short-circuited Pt(111)/Hf0.5Zr0.5O2(111)/Pt(111) capacitor with the film in the ferroelectric Pca2_1 phase, 6 cation planes thick, ordered alloy, fcc Pt strained to fit the film, abrupt single-domain model, polarization counted from cubic fluorite, with 1/2 O removed for each outermost cation at its top interface, at the bottom electrode; TASK on r2SCAN+rVV10 geometries (remark: the same calculation in r2SCAN+rVV10 missed its lab check; an electrode reconstructed; includes any change in the interface's bonding); change in the electron barrier on polarization switching (pointing away from the electrode minus toward it) 0.08 eV
bare Rh(111) slab, surface Rh atom (bonded to 9 Rh, and to Cl of the adsorbate; 0.2 Å above the adsorbate-free surface's top heavy atom; one of 3 alike) beside intact adsorbed InCl3, coverage 1.01 per nm²; r2SCAN+rVV10 (remark: at best metastable, as a reacted form is lower); shortest bond length Rh-Rh 2.67 Å; longest bond length Rh-Rh 2.78 Å; bond length Rh-Cl (to the adsorbate) 2.44 Å
ordered Hf0.5Zr0.5O2 (space group #7), Cr(Hf), polar orthorhombic phase, Hf and Zr in alternate (001) planes, charge -1, spin 3/2, about C1 symmetry, nucleus: Zr with 7 O at 2.04 to 2.27 Å, 3.36 Å from the atom with the most spin; PBEsol on HSE06 geometries (remark: not checked against measurements); quadrupole coupling eQVzz/h of ⁹¹Zr -22.3 MHz
α-Al2O3 (space group R-3c), C on Al's site next to Ga on Al's site, charge +3, spin 1, about C1 symmetry, nucleus: O with 3 Al at 1.84 to 2.03 Å, 2.81 Å from the atom with the most spin; r2SCAN on HSE06 geometries (remark: in a test radical the isotropic part was over 25% off the all-electron value); isotropic ¹⁷O hyperfine coupling a -41.6 MHz; axial ¹⁷O hyperfine coupling b (A∥ = a + 2b) -50.7 MHz
TaI5 adsorbed on Si-terminated TaSi2(10-12) precovered with 6.5 CH3 per nm², 1.53 nm² cell; r2SCAN+rVV10//rev-vdW-DF2 (remark: the same calculation in rev-vdW-DF2 missed its lab check on clean surfaces; the surface itself rearranges; an adsorbed state may be short-lived); adsorption energy (negative if bound) -1.12 eV
reaction Sc(MeCp)2* + H* → Sc(MeCp)* + MeCpH* on Sc/Si-terminated ScSi(010) (axes c < a < b), MeCpH: 1-methylcyclopentadiene; harmonic transition-state theory on RPBE//rev-vdW-DF2 (remark: the saddle is only one stage's, and another may be higher; DFT didn't follow the whole path); log10 of the forward rate constant in s⁻¹ (200 °C, per site at unit coverages) -10.6; log10 of the forward rate constant in s⁻¹ (300 °C, per site at unit coverages) -6.4; log10 of the forward rate constant in s⁻¹ (400 °C, per site at unit coverages) -3.4; log10 of the backward rate constant in s⁻¹ (300 °C, per site at unit coverages) 9.9
CoSi2 (space group #225), In impurity, rich limits set by the pure elements or spontaneous vacancies, ignoring other compounds; RPBE on r2SCAN geometries (remark: not checked against measurements); equilibrium activation energy of diffusion as an interstitial, from its most stable site (Co-rich) 4.03 eV; equilibrium activation energy of diffusion as an interstitial, from its most stable site (Si-rich) 3.41 eV
amorphous phase of In-Ga-Zn-O with 3:2:1 cation stoichiometry, Zn atom (bonded to 4 O; 3.68 Å from the defect) at an O vacancy with one H 6.8 Å away (charge +1; as H on metal; the missing O was bonded to 2 In, 1 Ga and 1 Zn; the metals nearest to the vacant site are Zn at 1.9 Å, In at 1.9 Å, Ga at 2.3 Å, In at 2.5 Å and In at 3.4 Å); r²SCAN (remark: such values missed their lab check; a learned potential made the glass; includes a lasting rearrangement of the glass); quadrupole coupling C_Q of ⁶⁷Zn 20.2 MHz; field-gradient asymmetry η 0.76
reaction CH3C(CH2)CH2* → tmm* + H* on Al/Cu-terminated η2-CuAl(001) (axes b < c < a), tmm: trimethylenemethane; optB88-vdW//rev-vdW-DF2 (remark: the same calculation in rev-vdW-DF2 missed its lab check; the barrier may be too low, as DFT didn't follow the whole path); activation barrier from the adsorbed reactant 0.89 eV
ZnO, Mo(Zn), charge +2, spin 1, about C3v symmetry, nucleus: O with 3 Zn at 1.97 Å and 1 Mo at 2.19 Å, 2.19 Å from the atom with the most spin; HSE; principal ¹⁷O hyperfine value (smallest in size) 0.38 MHz; principal ¹⁷O hyperfine value (middle in size) 0.38 MHz; principal ¹⁷O hyperfine value (largest in size) 4.55 MHz; core-polarization part of the isotropic ¹⁷O hyperfine coupling 0.14 MHz
amorphous indium-zinc oxide (5:1 In:Zn), In atom (bonded to 5 O at 2.08 to 2.24 Å), defect-free, quenched sample 5; r²SCAN (remark: such values missed their lab check, which had only other elements; a learned potential made the glass); quadrupole coupling C_Q of ¹¹⁵In 200 MHz; field-gradient asymmetry η 0.83
Ta (space group #229), Li(i) diffusion; optB86b-vdW on r2SCAN geometries (remark: not checked against measurements); solution energy at the highest saddle (against bulk Li) 4.14 eV
hydroxylated monoclinic ZrO2(001) surface (7.5 bridging OH/nm²), surface Zr atom (bonded to 6 O, and to N of the adsorbate; 1.0 Å below the adsorbate-free surface's top heavy atom) beside the adsorbed product of the step O-H* + Zr(NEtMe)4 → O-Zr(NEtMe)3* + HNEtMe, coverage 0.93 per nm²; PBEsol ΔSCF on r2SCAN+rVV10 geometries (remark: its lab check passed, but had no case like this; its calibration, in a metal, may not carry over; the product may have lower forms; less sure for a transition metal in a compound); core-level Zr 3d5/2 binding energy (from the vacuum level of the adsorbate-free surface, calibrated to one measured line) 186.17 eV
amorphous SrTiO3, reaction Ti-O + H2 → Ti-H + H-O of one molecule with one Ti-O bond, at one 1.98 Å bond picked for a low transition state, with the attacked Ti bonded to 5 O, and the leaving O to 3 Ti and 1 Sr at angles of 96°, 107° and 156° to the bond; transition-state theory on r2SCAN+rVV10 (remark: not checked against measurements; a learned potential made the glass; other bonds change too; the search is unsure in glasses with a metal; reducing the cations instead may be far more favourable; includes the molecule's move from another atom, where it may react more easily; the attacked bond doesn't fully break; no tunnelling or back reaction); log10 of the rate constant in s⁻¹ (once the molecule is beside the bond, 400 °C) 10.0; log10 of the rate constant in s⁻¹ (once the molecule is beside the bond, 900 °C) 11.1
α-cristobalite SiO2(101) with a single-silanol density of 4.9 nm⁻², band of the antisymmetric In-C stretch of CH3 bonded to In (one mode per cell) at the reacting site after the step Hf-O-H* + InMe3 → Hf-O-InMe2* + CH4 (earlier: HfCl4 binds at O-H and loses Cl as HCl, then H2O replaces the grafted group's Cl with OH, releasing HCl (three times)), 1.6 nm² cell; GGA-PBEsol (remark: not checked against measurements; noisy force constants; the product may have lower forms); infrared intensity (per cell, field normal to the surface) 8.7 km/mol
pristine (110) facet of InP, recoil ejection of In from the surface, kick 25° from the outward normal at a random open azimuth to the In atom, which has 3 In-P bonds to the surface and lies 0.64 Å below the highest atom, 1.47 nm² cell at 0 K; r2SCAN molecular dynamics (remark: not checked against measurements); outward kinetic energy left to the In once it has escaped (estimated after a recoil of 6.631 eV) 0.03 eV; outward kinetic energy left to the In once it has escaped (estimated after a recoil of 7.766 eV) 0.86 eV; outward kinetic energy left to the In once it has escaped (estimated after a recoil of 9.499 eV) 2.01 eV
SF6 on hydroxylated monoclinic HfO2(001) with 7.6 bridging OH per nm², coverage 0.95 per nm², intact; r2SCAN+rVV10; shortest bond from adsorbate F to surface Hf 2.93 Å; largest change in S-F bond length on adsorption 0.027 Å
Cl occupying the oxygen site in amorphous 3:1:1 In-Ga-Zn oxide, at an O site originally bonded to In at 2.06 Å, In at 2.06 Å, In at 2.17 Å, Fermi level at the conduction band minimum, against ½Cl2 and ½O2; HSE06 (relaxed in HSE06) (remark: a learned potential made the glass; not checked against measurements; one site in one model); formation energy (charge +1) 0.81 eV
P-doped silica glass (PSG, atomic P/Si = 1/8, Si32P4O74 supercell), reaction Si-O + H2S → Si-SH + H-O of one molecule with one Si-O bond, at one 1.61 Å bond picked as typical, with the attacked Si bonded to 4 O, and the leaving O to 2 Si at an angle of 158° to the bond; r2SCAN+rVV10 (remark: not checked against measurements; the glass is a bond-switching model); energy of the molecule beside the bond before it reacts (relative to the free gas and the empty glass) -0.23 eV
amorphous gallium-zinc oxide (5:1 Ga:Zn), O atom (of a hydroxyl; neighbours Ga at 1.84 Å (which has 4 O), Zn at 2.08 Å (4 O); H at 0.981 Å; 0.98 Å from the defect) at interstitial H (charge +1; as a hydroxyl; nearest metals Ga at 2.4 Å, Zn at 2.5 Å, Ga at 3.0 Å, Ga at 3.1 Å and Ga at 3.2 Å); r2SCAN with half a core hole (remark: such values missed their lab check; a learned potential made the glass); shift of the onset of the O K-edge absorption (relative to the same atom without the defect) 1.75 eV; shift of the centroid of the O K-edge absorption (relative to the same atom without the defect) 1.02 eV
amorphous-state HfOF2, reaction Hf* + 4 F* + Sn(acac)2(g) → Hf vacancy + HfF3(acac)(g) + SnF(acac)(g) at a top Hf atom (originally bonded to 6 F), 1.39 nm² cell; r2SCAN+rVV10 (remark: this method missed its lab check on which materials etch; one site of one small amorphous model); overall reaction energy per atom removed 2.42 eV
polar orthorhombic (Pca21) ZrO2 with La on 6.25% of the cation sites and Nb on 6.25% of the cation sites, (001) film at +2% biaxial strain, one quasi-random Zr28La2Nb2O64 cell, uniform polarization reversal with the polar and spacer layers swapping roles; DFT-LDA (remark: not checked against measurements); energy of the reversed state relative to the start, with the dopants left in place -3.2 meV per formula unit; spontaneous polarization (half the charge switched along c) 47.5 μC/cm²
amorphous phase of In-Ga-Zn-O with 2:1:3 cation stoichiometry, hydroxyl's O at interstitial H (charge +1); HSE06 ΔSCF on r2SCAN geometries (remark: a learned potential made the glass; some sites include a lasting rearrangement of the glass); scatter (1σ) of the core-level O 1s binding-energy shift (over 29 sites) 0.39 eV
Mg at the Σ3 (111)[1-10] STGB in bcc W, substituting for W, 5.75 solute atoms per nm²; r2SCAN + Landauer transport (remark: this method missed its lab check on pure metals' clean boundaries; may not be converged); specific resistance added to the clean boundary's 1.38 fΩ m²; specific resistance 2.85 fΩ m²; mean electron reflection probability 70.6 %; Landauer conductance per area 0.2482 ×10¹⁵ S/m²